{"compound": "smithsonite (ZnCO3)", "space_group": "R-3c, rhombohedral", "system": "+1% biaxial strain in the (0001) plane", "method": "WC", "electron band mass [m0]": 0.69}
{"compound": "Zr2HfGeO8", "space_group": "Amm2, orthorhombic", "method": "LAK", "electron band mass [m0]": 0.64}
{"compound": "RuRb4S4", "space_group": "P-43m, cubic", "method": "optB88-vdW", "electron band mass [m0]": 1.09}
{"compound": "LuGa2AlS6", "space_group": "R3", "system": "+4.5% biaxial strain in the (0001) plane, other dimensions held", "method": "GGA-PBEsol", "electron band mass [m0]": 0.15}
{"compound": "Sn5CdO6", "space_group": "Cm, monoclinic", "method": "PBE+D3(BJ)", "electron band mass [m0]": 0.44}
{"compound": "SnHfS4", "space_group": "P3m1", "method": "rVV10", "electron band mass [m0]": 0.55}
{"compound": "w-BN", "space_group": "P63mc", "method": "GGA-PBE", "electron band mass [m0]": 0.42}
{"compound": "ZnLiSb", "space_group": "P6_3mc, hexagonal", "system": "+1.2% uniaxial strain along [010]", "method": "LDA", "remark": "doubtful", "electron band mass [m0]": 0.13}
{"compound": "WSnO5", "space_group": "Pmn2_1, orthorhombic", "method": "GGA-PBEsol", "electron band mass [m0]": 0.65}
{"compound": "Sc2InAlN4", "space_group": "R3m", "method": "GGA-PBE", "electron band mass [m0]": 0.44}
{"compound": "HfZnO3", "space_group": "R3c, rhombohedral", "system": "+4.5% shear strain between [11-20] and [0001]", "method": "GGA-PBEsol", "electron band mass [m0]": 0.39}
{"compound": "zinc-blende AlP", "space_group": "F-43m", "system": "+1.6% biaxial strain in the (001) plane, other dimensions held", "method": "r²SCAN", "electron band mass [m0]": 0.33}
{"compound": "InGaO3", "space_group": "R3c", "system": "+1.5% biaxial strain in the (0001) plane", "method": "GGA-PBEsol", "electron band mass [m0]": 0.17}
{"compound": "ordered Sn0.1Si0.4Ge0.5", "space_group": "I-4, tetragonal", "system": "+1.6% uniaxial strain along [001], other dimensions held", "method": "GFN1-xTB (tight binding)", "electron band mass [m0]": 0.29}
{"compound": "ordered InSe0.75S0.25", "space_group": "R3m, rhombohedral", "system": "at 2 GPa", "method": "PBE+D3(BJ)", "electron band mass [m0]": 0.06}
{"compound": "tetragonal perovskite TiBaO3", "system": "+1% uniaxial strain along [001], other dimensions held", "method": "vdW-DF-cx", "electron band mass [m0]": 0.59, "expt.": "TiBaO3 (P4mm): electron mass = 6.5 m_e (n-type)"}
{"compound": "Y4AsO4Cl", "space_group": "P2/m, monoclinic", "system": "+0.5% uniaxial strain along [010]", "method": "r²SCAN", "electron band mass [m0]": 0.71}
{"compound": "ordered MoS1.25Se0.75", "space_group": "Pm, monoclinic", "method": "PBE+D3(BJ)", "remark": "doubtful", "electron band mass [m0]": 0.66}
{"compound": "Sc2O2Te", "space_group": "I4/mmm, tetragonal", "method": "rSCAN", "electron band mass [m0]": 1.46}
{"compound": "AgLiClBr", "space_group": "P4/mmm, tetragonal", "method": "revTPSS", "electron band mass [m0]": 0.28}
{"compound": "Hg5PbS6", "space_group": "Pm, monoclinic", "method": "GGA-PBE", "electron band mass [m0]": 0.22}
{"compound": "ordered W0.5Mo0.5S3", "space_group": "P2_1, monoclinic", "method": "r²SCAN", "electron band mass [m0]": 0.73}
{"compound": "SnAl2SrO6", "space_group": "R3, rhombohedral", "method": "BLYP", "electron band mass [m0]": 0.37}
{"compound": "In2AlP3", "space_group": "Cc", "method": "GGA-PBEsol", "electron band mass [m0]": 0.14}